Computed values

Calculations on C15H12N4S [P-1, #2] with r²SCAN+rVV10 yield a S 3p orbital occupancy per atom of 4.4 and a centroid of the occupied S 3p PDOS (E_VBM = 0) of -1.35 eV.
Calculations on SbO(PO4) [P212121, #19] with r²SCAN shifted to the HSE06 gap yield a static index of refraction (electronic only) of 1.67, an ε_inf of 2.80, a 589 nm refractive index of 1.69, a double refraction at long wavelengths of 0.011, a Δn at 589 nm of 0.012 and an Abbe number (νd) of 53.
Calculations on H5BNCl [Cmc21] with r²SCAN+rVV10 yield a N 2p orbital occupancy per atom of 4.2, a centroid of the occupied N 2p PDOS (E_VBM = 0) of -6.66 eV, a H 1s orbital occupancy per atom of 0.7, a centroid of the occupied H 1s PDOS (E_VBM = 0) of -4.42 eV, a B 2p orbital occupancy per atom of 2.1 and a centroid of the occupied B 2p PDOS (E_VBM = 0) of -2.54 eV.
Calculations on NiCuP [F-43m, #216] with r2SCAN meta-GGA yield a real relative permittivity (n² − k²) at 633 nm of -3.6 and a dielectric loss factor ε″ at 633 nm wavelength of 4.7.
With r2SCAN meta-GGA, we obtain for Sr7W4O19 [C2/m, #12] a W 5d orbital occupancy per atom of 3.1, a centroid of the occupied W 5d PDOS (E_VBM = 0) of -4.20 eV, an O 2p orbital occupancy per atom of 5.0 and a centroid of the occupied O 2p PDOS (E_VBM = 0) of -2.18 eV.
With r2SCAN meta-GGA, we obtain for CaY [P4/nmm, #129] a local magnetic moment on Y of 0.25 Bohr magnetons.
Calculations on BaZn3Ga4 [P4/mmm] with r2SCAN meta-GGA yield an average partial charge on barium by Bader partitioning of 1.20 e, an average partial charge on zinc by Bader partitioning of -0.26 e and an average partial charge on gallium by Bader partitioning of -0.11 e.
Calculations on HfTi4Mn5 [P4/mmm, #123] with r2SCAN meta-GGA yield a shear modulus of elasticity of 48.6 GPa, a Young's modulus (Y) of 120 GPa, a Poisson's ratio ν of 0.24, a density of 7.13 g cm⁻³, a B of 75.8 GPa and an elastic anisotropy (universal index) of 0.17.
Calculations on ZnVO3 [P-1, #2] with r²SCAN+U yield a conduction-band effective mass at 12° from [1−1−1] of 1.7 m_0, a conduction-band effective mass at 16° from [111] of 3.4 m_0 and a conduction-band effective mass at 13° from [01−1] of 12 m_0.
With r2SCAN meta-GGA, we obtain for Zr5TiN6 [C2/m, #12] an imaginary dielectric function ε2 (interband only) at 3 eV of 1.3 and an imaginary dielectric function ε2 (interband only) at 5 eV of 4.8.
With r²SCAN+rVV10, we obtain for LaCuPBr [R-3m, #166] a centroid of the occupied P 3p PDOS (E_VBM = 0) of -2.79 eV, a Br 4p orbital occupancy per atom of 5.3 and a centroid of the occupied Br 4p PDOS (E_VBM = 0) of -3.89 eV.
Calculations on PtSi2 [C2/m, #12] with r2SCAN meta-GGA yield a C11 of 283 GPa, a C12 of 109 GPa, a C13 of 95.7 GPa, a C22 of 253 GPa, a C23 of 134 GPa and a C33 of 242 GPa.